First-principles data

r²SCAN+rVV10 gives Tb4CoFeAlCrO12 (112) in #2 a surface formation energy of 1.84 J m-2. r²SCAN predicts that barium nickelate (111) in #201 (non-spin-polarized) has a surface formation energy of 0.65 J m-2. r²SCAN+rVV10 predicts that Nb3Ag (110) in #223 has a surface formation energy of 2.57 J m-2. r²SCAN predicts that scandium digermanide (101) in #63 has a surface formation energy of 1.10 J m-2. r²SCAN+rVV10 predicts that Re2SeS3 (010) in #2 has a surface formation energy of 0.79 J m-2. r²SCAN predicts that PbY4Si3O13 (0001) in #173 has a surface formation energy of 1.08 J m-2. r²SCAN gives Y7ZrW4N16 (11-26) in #166 a surface formation energy of 1.38 J m-2. r²SCAN predicts that Sr2Si5N8 (010) in #9 has a surface formation energy of 1.77 J m-2.